We ran HSE06 hybrid DFT on ordered W$_{0.5}$Mo$_{0.5}$O$_3$ (I2$_1$2$_1$2$_1$) and found that its theoretical band gap E$_g$ is 3.69 eV.

When Bi$_8$IrO$_{15}$ (Cm) is calculated with r2SCAN meta-GGA, the average volume per atom is 15.8 Å³ per atom.

We ran r²SCAN+rVV10 on Sc$_2$O$_3$ (R$\bar{3}$c) and found that its density ρ is 3.95 g/cm^3 and its atomization energy per atom is 7.27 eV atom⁻¹. Measurements on Sc2O3 (Ia-3) find a density of 3.864 g/cm³ (powder, given as specific gravity) and a cohesive energy of 7.07 eV per atom (heats of formation).

When LiSbN$_2$ (R$\bar{3}$m) is calculated with r2SCAN meta-GGA, the compression modulus is 117 GPa.

When FeInIrS$_5$ (P$\bar{1}$) is calculated with r²SCAN+rVV10, the formation enthalpy is -0.48 eV atom⁻¹.

When VB$_2$O$_4$ (P2$_1$) is calculated with r²SCAN+U, the elastic shear modulus is 131 GPa and the elastic modulus (E) is 319 GPa.

We ran r2SCAN meta-GGA on Ag2PtZrO5 (Pnma) and found that its net magnetization is 0.00 μ_B/atom.

When Gd$_2$Mg$_2$O$_5$ (P$\bar{3}$m1) is calculated with r2SCAN meta-GGA, the average volume per atom is 13.1 Å³ per atom.

When AgGa4GeSb3 (P-43m) is calculated with r²SCAN+D4, the net magnetization is 0.00 μ_B/atom.

When CoNiCu3 (R3m) is calculated with r2SCAN meta-GGA (remark: the magnetic order is undecided), the net magnetization is 0.50 μ_B/atom.

When HfMoCo5Zn2Sn (C2/m) is calculated with r2SCAN meta-GGA, the average volume per atom is 13.4 Å³ per atom.

When FeRhO$_3$ (P6$_3$/mmc) is calculated with PBE0, the theoretical band gap E$_g$ is 3.05 eV.

When Ta5NbC4 (C2/m) is calculated with r2SCAN meta-GGA, the average volume per atom is 12.9 Å³ per atom.

We ran r²SCANh on TlGaO3 (P63/mmc) and found that its net magnetization is 0.00 μ_B/atom.

When Zn$_2$Sb$_2$S$_5$ (P2) is calculated with r²SCAN+rVV10, the theoretical band gap E$_g$ is 1.83 eV.

We ran r²SCAN+U on Cu$_2$ZnO$_4$ (I4$_1$/amd) and found that its average volume per atom is 10.9 Å³ per atom.

When LiCrO$_2$ (Fd$\bar{3}$m) is calculated with r²SCAN+U, the theoretical minimum direct band gap is 3.43 eV.

We ran r²SCAN+U on Cu$_2$MnSiO$_4$ (I$\bar{4}$2m) (remark: the magnetic order is undecided) and found that its maximum atomic magnetic moment μ$_{max}$ is 4.10 μB, its saturation magnetic polarisation J$_s$ is 0.63 T and its energy by which FM order is favored over the best competing order is 0.0 meV per magnetic atom.

When Y2MgTe4 (Fd-3m) is calculated with an optimally tuned hybrid (PBE-based), the optimally tuned short-range exact-exchange fraction is 40.1 % and the spread of the Wannier function used for tuning is 3.18 Å².

When Ti$_2$RuO$_6$ (P4$_2$/mnm) is calculated with r²SCAN+U, the altermagnetic (AM) stabilisation energy ΔE = min(E$_{non}$-AM) − min(E$_{AM}$) is -6.4 meV per magnetic atom.

When GaGeBi$_2$ (P$\bar{3}$m1) is calculated with r²SCAN+rVV10, the formation enthalpy is 0.06 eV atom⁻¹.

We ran r²SCAN+U+rVV10 on CuFeO(OH)F$_2$ (P1) and found that its compression modulus is 122 GPa.

When Ag2CuSbO4 (P-1) is calculated with r²SCAN+rVV10, the formation enthalpy is -0.84 eV atom⁻¹.

When SnNb$_2$O$_5$ (C2/m) is calculated with r²SCAN+rVV10, the density ρ is 5.18 g/cm^3, the signed distance to the hull of all other phases (positive above) is 81 meV/atom, the atomization energy per atom is 6.39 eV atom⁻¹ and the DOS at the Fermi level is 0.13 per eV per atom.

We ran r²SCAN+rVV10 on Co2CrGe (Fm-3m) and found that its net magnetization is 1.00 μ_B/atom.

We ran r²SCAN+U on Co$_2$Mn$_2$VO$_6$(PO$_4$) (C2) and found that its average volume per atom is 11.4 Å³ per atom.

We ran r2SCAN meta-GGA on LaHg2 (P63/mmc) and found that its elastic shear modulus is 26 GPa and its elastic modulus (E) is 68 GPa.

When ZnSi$_2$O$_5$ (C222$_1$) is calculated with r2SCAN meta-GGA, the density ρ is 3.23 g/cm^3, the signed distance to the hull of all other phases (positive above) is 58 meV/atom and the atomization energy per atom is 5.76 eV atom⁻¹.

When K$_2$SiAs$_2$ (Ibam) is calculated with r²SCAN+rVV10, the net magnetization is 0.00 μ_B/atom.

We ran r2SCAN meta-GGA on ScCoNi$_4$ (F$\bar{4}$3m) and found that its net magnetization is 0.55 μ_B/atom.

We ran r2SCAN meta-GGA on Mg$_3$TaO$_5$ (Pmma) and found that its formation enthalpy is -2.88 eV atom⁻¹.

We ran r²SCAN+rVV10 on PtSeO$_5$ (P3) and found that its density ρ is 6.31 g/cm^3, its signed distance to the hull of all other phases (positive above) is 75 meV/atom and its atomization energy per atom is 3.86 eV atom⁻¹.